InGa₄P₂N₂Sb [Cm], 2.5 GPa | rSCAN | electronic density of states near the Fermi level (within about 0.2 eV): 0.104 states/eV per atom
RuCuAl₄ [P4/mmm], under biaxial strain of +2.25% in the (001) plane | DFT (r2SCAN) | ε⊥ (normal to the (001) plane): -1.993 %
C6H9FO4 [P212121], at 6 GPa | GW (G₀W₀@r²SCAN) | calculated energy band gap: 7.56 eV
VCo₂ [Immm], constrained to the VPt₂ lattice | DFT-PBEsol (remark: doubtful) | electronic density of states near the Fermi level (within about 0.2 eV): 1.678 states/eV per atom | Fermi-surface average of vF: 2.115 10⁵ m/s | spin polarization near EF: -41.95 % | Hill shear modulus: 38.64 GPa | isotropic Young's modulus in the Voigt–Reuss–Hill (VRH) scheme: 90.15 GPa | maximum local spin moment: 1.464 Bohr magnetons